crystal & case & theory & remark & result \\
\hline
R3m InGaZnO$_{4}$ with Si substituted for 4% of the Zn atoms (4.9×10²⁰ cm⁻³) & crystal with Ga and Zn in separate layers, periodic array of neutral dopants, at the undoped r2SCAN lattice, site symmetry m, no spin-orbit coupling & r²SCAN & not checked against measurements & band velocity relative to the undoped band's (corrected for the array's band folding, at the Fermi surface) 0.99; spectral weight kept by the unfolded band (at the Fermi surface) 96 %; share of the band on Si (at the Fermi surface) 0.1 %; share of the band on the replaced atom before doping (at the Fermi surface) 0.3 % \\
Si-doped InSb (F-43m, 9.0×10²⁰ cm⁻³, 6.25% of Sb sites substituted) & periodic array of neutral dopants, at the undoped r2SCAN+rVV10 lattice, no spin-orbit coupling & TASK on r²SCAN geometries & not checked against measurements & band velocity relative to the undoped band's (corrected for the array's band folding, at the Fermi surface) 1; spectral weight kept by the unfolded band (at the Fermi surface) 97 %; share of the band on Si (at the Fermi surface) 3.4 %; share of the band on the replaced atom before doping (at the Fermi surface) 4.9 % \\
As-doped InP (F-43m, 6.1×10²⁰ cm⁻³, 3.12% of P sites substituted) & periodic array of neutral dopants, at the undoped r2SCAN+rVV10 lattice, no spin-orbit coupling & TASK on r²SCAN geometries & not checked against measurements & band velocity relative to the undoped band's (corrected for the array's band folding, conduction band, at the level that one electron per dopant would reach) 1.01; spectral weight kept by the unfolded band (conduction band, at the level that one electron per dopant would reach) 100 %; share of the band on As (conduction band, at the level that one electron per dopant would reach) 1.3 %; share of the band on the replaced atom before doping (conduction band, at the level that one electron per dopant would reach) 1.4 % \\
Sc-doped InSb (F-43m, 4.5×10²⁰ cm⁻³, 3.12% of In sites substituted) & periodic array of neutral dopants, at the undoped r2SCAN+rVV10 lattice, no spin-orbit coupling & LAK on r²SCAN geometries & not checked against measurements & band velocity relative to the undoped band's (corrected for the array's band folding, conduction band, at the level that one electron per dopant would reach) 0.88; spectral weight kept by the unfolded band (conduction band, at the level that one electron per dopant would reach) 91 %; share of the band on Sc (conduction band, at the level that one electron per dopant would reach) 9.0 %; share of the band on the replaced atom before doping (conduction band, at the level that one electron per dopant would reach) 1.6 % \\
hafnium-doped GeO$_{2}$ in the rutile (P42/mnm) structure (Hf on 4.17% of Ge sites, 1.5×10²¹ Hf atoms per cm³) & periodic array of neutral dopants, at the undoped r2SCAN lattice, no spin-orbit coupling & HSE06 on r²SCAN geometries & not checked against measurements & band velocity relative to the undoped band's (corrected for the array's band folding, conduction band, at the level that one electron per dopant would reach) 0.94; spectral weight kept by the unfolded band (conduction band, at the level that one electron per dopant would reach) 95 %; share of the band on Hf (conduction band, at the level that one electron per dopant would reach) 0.7 %; share of the band on the replaced atom before doping (conduction band, at the level that one electron per dopant would reach) 2.4 % \\
α-Ga$_{2}$O$_{3}$:Sb (R-3c) with 1.56% of Ga replaced by Sb (6.5 × 10^20 cm^-3) & periodic array of neutral dopants, at the undoped r2SCAN lattice, no spin-orbit coupling & r²SCAN & not checked against measurements & band velocity relative to the undoped band's (corrected for the array's band folding, conduction band, at the level that one electron per dopant would reach) 0.94; spectral weight kept by the unfolded band (conduction band, at the level that one electron per dopant would reach) 90 %; share of the band on Sb (conduction band, at the level that one electron per dopant would reach) 1.5 %; share of the band on the replaced atom before doping (conduction band, at the level that one electron per dopant would reach) 0.8 % \\
MgZnO$_{2}$ (space group 26, Pmc2₁) with an Hf concentration of 6.6×10²⁰ cm⁻³ on Mg sites (3.12% of them) & ordered alloy, periodic array of neutral dopants, at the undoped r2SCAN lattice, no spin-orbit coupling & TASK on r²SCAN geometries & not checked against measurements & band velocity relative to the undoped band's (corrected for the array's band folding, at the Fermi surface) 1.01; spectral weight kept by the unfolded band (at the Fermi surface) 94 %; share of the band on Hf (at the Fermi surface) 1.0 %; share of the band on the replaced atom before doping (at the Fermi surface) 0.2 % \\
3C-SiC (F-43m) with Se on 3.12% of the Si sites (1.5×10²¹ cm⁻³) & periodic array of neutral dopants, at the undoped r2SCAN lattice, site symmetry -43m, no spin-orbit coupling & LAK on r²SCAN geometries & not checked against measurements; another form is close in energy, and other methods may prefer it; the mass is rough, as the band is strongly mixed & band velocity relative to the undoped band's (corrected for the array's band folding, at the Fermi surface) 0.76 \\
Zn2SnO4 (P4122) with Ga on 12.5% of the Zn sites (3.1×10²¹ cm⁻³) & periodic array of neutral dopants, site beside 6 O, at the undoped r2SCAN lattice, site symmetry 2, no spin-orbit coupling & TASK on r²SCAN geometries & not checked against measurements; another form is close in energy, and other methods may prefer it & band velocity relative to the undoped band's (corrected for the array's band folding, at the Fermi surface) 1; spectral weight kept by the unfolded band (at the Fermi surface) 98 %; share of the band on Ga (at the Fermi surface) 2.9 %; share of the band on the replaced atom before doping (at the Fermi surface) 1.6 % \\
anatase-phase TiO$_{2}$ (space group I41/amd) with 6.25% of the Ti atoms replaced by Sb (1.8×10²¹ cm⁻³) & periodic array of neutral dopants, at the undoped r2SCAN lattice, no spin-orbit coupling & HSE06 on r²SCAN geometries & not checked against measurements & band velocity relative to the undoped band's (corrected for the array's band folding, at the Fermi surface) 1.04; spectral weight kept by the unfolded band (at the Fermi surface) 91 %; share of the band on Sb (at the Fermi surface) 0.2 %; share of the band on the replaced atom before doping (at the Fermi surface) 6.0 % \\
Te-doped InSb (F-43m, 9.0×10²⁰ cm⁻³, 6.25% of Sb sites substituted) & periodic array of neutral dopants, at the undoped r2SCAN+rVV10 lattice, no spin-orbit coupling & HSE06 on r²SCAN geometries & not checked against measurements & band velocity relative to the undoped band's (corrected for the array's band folding, at the Fermi surface) 0.98; spectral weight kept by the unfolded band (at the Fermi surface) 95 %; share of the band on Te (at the Fermi surface) 4.1 %; share of the band on the replaced atom before doping (at the Fermi surface) 3.0 % \\
cubic BN (F-43m) containing 2.7×10²¹ cm⁻³ substitutional Si on N sites (3.12% site fraction) & periodic array of neutral dopants, at the undoped r2SCAN lattice, site symmetry 3m, no spin-orbit coupling & TASK on r²SCAN geometries & not checked against measurements; another form is close in energy, and other methods may prefer it & band velocity relative to the undoped band's (corrected for the array's band folding, valence band, at the level that one hole per dopant would reach) 0.81; spectral weight kept by the unfolded band (valence band, at the level that one hole per dopant would reach) 66 %; share of the band on Si (valence band, at the level that one hole per dopant would reach) 1.4 %; share of the band on the replaced atom before doping (valence band, at the level that one hole per dopant would reach) 2.7 % \\